Calculated properties

crystal; space group; case; functional; result
ZnHgCdSe3; Imm2, no. 44; uniaxially strained by -2.25% along [100]; GGA-PBEsol; "strain energy E_s 2.270 meV/atom; uniaxial stress σ (positive in tension) -1.183 GPa"
SnMgO2; Imma, no. 74; uniaxially strained by -1.2% along [010]; PET-OMAD-S+D3(BJ) (machine-learned potential); "strain energy E_s 1.458 meV/atom; uniaxial stress σ (positive in tension) -2.551 GPa"
SnGa2Ti2Ge; P4mm, no. 99; (001) biaxial strain, ε = -2.4%; MACE-MPA-0 (machine-learned potential); "strain energy E_s 10.16 meV/atom; mean biaxial stress (tension positive) -3.922 GPa"
GaIn3N4; Pm, no. 6; (001) biaxial strain, ε = -2%; PET-OMAD-S (machine-learned potential); "strain energy E_s 8.783 meV/atom; mean biaxial stress (tension positive) -4.934 GPa"